{"compound": "YTaAl", "space_group": "P4/nmm, no. 129", "system": "(100) surface plane, d_slab = 6.1 Å", "method": "r2SCAN+SOC", "remark": "doubtful: it includes the strain energy of another functional's geometry", "E_surf [J/m²]": 1.80}
{"compound": "La2Pd6B", "space_group": "P-3m1, no. 164", "method": "HSE06 hybrid DFT", "DOS within ~0.4 eV of EF [states/eV per atom]": 0.247}
{"compound": "Sc2AsSe", "space_group": "P6_3/mmc, no. 194", "method": "PET-OMAD-S (machine-learned potential)", "formation enthalpy [eV per atom]": -1.62}
{"compound": "CoPt2Ni3", "space_group": "Cm, no. 8", "system": "(010) surface plane, d_slab = 6.6 Å", "method": "DFT (PBEsol)", "E_surf [J/m²]": 2.47}